Calculated properties

crystal & space group & functional & absorption cross section per particle volume (C$_{abs}$/V) for a small sphere immersed in water, 400 to 700 nm [μm²/μm³] & absorption cross section per particle volume (C$_{abs}$/V) for a small sphere immersed in water, 700 to 1350 nm [μm²/μm³] \\
\hline
Sc$_{4}$NiGa & P2$_{1}$/m & DFT-r2SCAN & 17 & 5.6 \\
ZrNb2Ge2 & P4/mbm & DFT-r2SCAN & 13 & 4.5 \\
LaCu2SiP & I4mm & DFT-r2SCAN & 12 & 5.3 \\
Ba$_{4}$Ag & Pm-3m & DFT-r2SCAN & 66 & 7.3 \\
TiPd$_{3}$Be$_{2}$ & P4/mmm & DFT-r2SCAN & 16 & 4.7 \\
HfTiRu$_{2}$ & Fm-3m & DFT-r2SCAN & 8.0 & 3.8 \\
Sr$_{2}$PdPt$_{3}$As$_{4}$ & P-4m2 & DFT-r2SCAN & 26 & 5.9 \\
CaYGa$_{2}$Al$_{2}$ & P-3m1 & DFT-r2SCAN & 15 & 7.5 \\
Ti2Nb5Mo4 & C2/m & DFT-r2SCAN & 12 & 3.8 \\
Sr$_{3}$Au$_{2}$Al$_{9}$ & Immm & DFT-r2SCAN & 14 & 5.0 \\
HfZr$_{3}$Ge$_{2}$ & Fmm2 & DFT-r2SCAN & 14 & 5.2 \\
HgSb$_{2}$ & Cmcm & r2SCAN+rVV10 & 7.5 & 2.2 \\
ZrAg$_{2}$Zn & P4mm & DFT-r2SCAN & 23 & 5.2 \\
CeCd3 & Fm-3m & DFT-r2SCAN & 16 & 5.2 \\
Ca2AuZn & P21/m & DFT-r2SCAN & 41 & 4.9 \\
Y$_{5}$Si$_{3}$H & P6$_{3}$/mcm & DFT-r2SCAN & 15 & 6.1 \\
CoIrSb$_{2}$ & P-3m1 & DFT-r2SCAN & 18 & 6.6 \\
TaNbPdPt & P4mm & DFT-r2SCAN & 9.9 & 4.5 \\
Ca$_{3}$MgIn$_{2}$ & P4/mmm & DFT-r2SCAN & 27 & 6.6 \\
Ca3Ag2AuIn3 & P-62m & DFT-r2SCAN & 25 & 5.0 \\
LaRh$_{3}$Cu$_{2}$ & P6/mmm & DFT-r2SCAN & 16 & 3.4 \\
Sr$_{2}$AgSi$_{2}$ & C2/m & DFT-r2SCAN & 15 & 7.0 \\
Ti2TaP2 & P4/mbm & DFT-r2SCAN & 16 & 4.6 \\
Zr$_{4}$MnZn$_{3}$ & P4/mmm & DFT-r2SCAN & 13 & 5.3 \\